Q: What does r²SCAN give for the (331) surface of pyrochlore lutetium stannate (remark: may be polar)?
A: The surface energy σ is 1.52 J/m2.

Q: What does PBEsol+U, on the structure from r2SCAN+U give for MnNbCl6 (manganese niobium chloride) (space group P-31c)?
A: The electronic dielectric constant is 3.51.

Q: What does r²SCAN give for HgInPSe (space group R3m)?
A: The modulus of elasticity in shear is 23 GPa and the elastic modulus (E) is 62 GPa.

Task: estimate the r²SCAN result for Ag2CdSiTe4 (space group I-4).
Answer: electronic dielectric constant 9.08

Q: What does HSE06 give for Ba3Sb2P (space group P-62m)?
A: The net spin moment is 0.00 μB/atom.

Q: What does r²SCAN give for HfNbC2 (space group R-3m)?
A: The electron-phonon resistivity at 300 K is 21.6 μΩ-cm.

Task: estimate the r²SCAN result for the (111) surface of MgAg2Sn intermetallic (space group Fm-3m) (remark: perhaps lowered by a distortion).
Answer: surface energy σ 0.53 J/m2

Task: estimate the r2SCAN+rVV10 result for the (112) surface of Sr2Pt2Cd intermetallic (space group Immm).
Answer: surface energy σ 0.87 J/m2

Task: estimate the r2SCANh result for BaSr2O3 (space group P-3m1).
Answer: theoretical lowest direct bandgap 3.95 eV, theoretical band-gap energy (incl. SOC) 3.91 eV, crystal density 5.42 g/cm3 and decomposition energy (negative if stable) 20 meV per atom

Task: estimate the r²SCAN result for ZrTi3N (zirconium titanium nitride) (space group Cmcm).
Answer: volume per atom 16.0 Å3/atom

Q: What does r2SCAN+rVV10 give for ordered CuTe0.5Se1.5 (space group Cc)?
A: The modulus of elasticity in shear is 19 GPa and the elastic modulus (E) is 50 GPa.

Q: What does r²SCAN give for perovskite strontium stannate (space group Pnma)?
A: The net spin moment is 0.00 μB/atom.